Calculated properties

Task: estimate the r2SCAN+rVV10 result for the reaction C2H4(g) → C2H4* (addition to dangling bonds; one C atom bonds to each site) at two top atoms that face each other across a trough (bare C and bare C) on otherwise H-terminated diamond (110) surface (surface cell area 1.07 nm²).
Answer: C-C distance at the transition state (a bond that the reaction forms, shorter of two) 2.47 Å, C-C distance at the transition state (a bond that the reaction forms, longer of two) 2.50 Å and lower bound on the magnitude of the imaginary frequency at the transition state 317 cm⁻¹